Calculated properties

single ruthenium adatom on Co(0001) whose surface layer is a quarter Sn
functional: RPBE
remark: the added element's arrangement is assumed
distance to the nearest Co atom (at the easiest hop's saddle): 2.23 Å
height above the clean surface's outermost atom (at the easiest hop's saddle): 1.08 Å
Bader charge (at the easiest hop's saddle): -0.21 e
magnitude of its Hirshfeld spin moment (at the easiest hop's saddle): 1.54 μB

single Ru adatom on bare CoSi2(111), ending in a Si-Co-Si trilayer
functional: r2SCAN+rVV10
remark: functionals disagree on its spin
distance to the nearest Co atom (at the easiest hop's saddle): 2.27 Å
height above the clean surface's outermost atom (at the easiest hop's saddle): 1.42 Å
Bader charge (at the easiest hop's saddle): -0.15 e
magnitude of its Hirshfeld spin moment (at the easiest hop's saddle): 2.11 μB

single Cu adatom on a pseudomorphic Co monolayer on Cu(111)
functional: DFT-PBEsol
remark: the added element's arrangement is assumed
distance to the nearest Co atom (at its lowest site): 2.34 Å
height above the clean surface's outermost atom (at its lowest site): 1.77 Å
Bader charge (at its lowest site): 0.01 e
magnitude of its Hirshfeld spin moment (at its lowest site): 0.13 μB
energy in the hcp hollow less that in the fcc hollow: -0.014 eV

single copper adatom on Mo(110) whose surface layer is a quarter Co
functional: DFT-PBEsol
remark: the added element's arrangement is assumed
distance to the nearest Co atom (at its lowest site): 2.33 Å
height above the clean surface's outermost atom (at its lowest site): 1.56 Å
Bader charge (at its lowest site): -0.24 e
magnitude of its Hirshfeld spin moment (at its lowest site): 0.01 μB